Crystal; Space group; System; Method; Remark; Result
KCs3Te2; P-4m2; -; MS2; doubtful: it includes the strain energy of another functional's geometry; ΔHf -1.1 eV per atom
V2ZrHf3N6; P-6m2; in the Hf3ZrNb2N6 lattice; MS-PBEl; -; density of states within about 0.4 eV of the Fermi energy 0.516 states/eV per atom
CdRh5; P4/mmm; +2.4% strain applied along the [110] axis; r²SCAN; -; lowest zone-center optical phonon frequency (negative if imaginary) 77.51 1/cm
ZrCu2Na2Te4; C2/m; -; GGA-PBEsol; -; density of states within about 0.2 eV of the Fermi energy 0.156 states/eV per atom
AlCl2I; C2/m; -; HSE06+D3; doubtful: it relaxed to a cell whose proportions differ from the given one's by over 8%; volume per atom 37 Å³ per atom
MnCo; Pmma; +0.5% biaxial strain in the (001) plane; r²SCAN; -; "lattice parameter along the a axis 3.911 angstrom; lattice constant b 2.425 angstrom; c lattice constant 4.274 angstrom; ρ_calc 9.332 g/cm³; average nearest-neighbor distance 2.400 angstrom; shortest center-to-vertex distance in the Co coordination polyhedron 2.402 angstrom"
HfCu4Zn; F-43m; -; GGA-PBEsol; -; "density of states within about 0.2 eV of the Fermi energy 0.196 states/eV per atom; shear modulus (VRH average) 71.46 GPa; E_Hill 186.1 GPa; elastic modulus C11 228.1 GPa; elastic modulus C12 121.0 GPa; elastic modulus C44 86.68 GPa"
Co5MoTi4; P4/mmm; -; MS-B86bl; -; "density of states within about 0.2 eV of the Fermi energy 0.697 states/eV per atom; spin polarisation of the electronic states near the Fermi level 40.69 %; largest atomic spin magnetic moment 1.223 μ_B"
KZn2BO3Cl2; R32; -; GGA-PBEsol; -; lowest zone-center optical phonon frequency (negative if imaginary) 44.09 1/cm
NSe2; Im-3; -; rVV10; -; volume per atom 24 Å³ per atom
Ba3OTe2; P-3m1; -; GGA-PBEsol; -; average electron effective mass 0.39 m_e
ReHfB2; Amm2; -; GGA-PBEsol; -; ΔHf -0.6 eV per atom
GaAg2BSe2S2; C2; -; mBEEF; -; "orientationally averaged effective hole mass (harmonic average) 0.838 m_e; mixing enthalpy with respect to I-4 Ag2GaBS4 and I-4 Ag2GaBSe4 1.577 meV/atom"
α-gallium(III) nitride; -; +3% (10-10) biaxial strain; GGA-PBEsol; -; "E_strained − E_unstrained 23.58 meV/atom; average of the two in-plane principal stresses (tension taken as positive) 10.68 GPa"
VCoGe; P63/mmc; -; r²SCAN; -; lowest zone-center optical phonon frequency (negative if imaginary) 72.12 1/cm
Li3NbO4; I4/mmm; -; GW (G₀W₀@PBEsol); -; calculated bandgap 2.8 eV
Cd5S4Se; R3m; -; PET-OMat-S (machine-learned potential); -; volume per atom 27 Å³ per atom
WTeCl4; P-1; -; r2SCAN+D3(BJ); without LO-TO splitting; top zone-centre optical mode 380 1/cm
GaB2NP2; P3m1; -; DFT-LDA; -; volume per atom 12 Å³ per atom
KCsH2I4; I422; under 0.5 GPa; DFT-LDA; -; lowest zone-center optical phonon frequency (negative if imaginary) 15.26 1/cm
CuInAl3GaO8; R3m; -; TASK; -; calculated lowest direct band-gap energy E_dir 0.601 eV
Ti2WSi6; C222; in the WMo2Si6 lattice; SCAN; -; calculated bandgap 0.0 eV
Ga4InAgTeS3Se4; Cm; -; HSE; -; "highest phonon frequency at q = 0 for the cell used in the calculation 340.2 1/cm; mixing enthalpy with respect to P-42m AgInGa4S4Se4 and P-42m AgInGa4Te4Se4 0.215 meV/atom"
Ga2NSb; Pmc2_1; under 8 GPa; WC; -; calculated bandgap 0.0 eV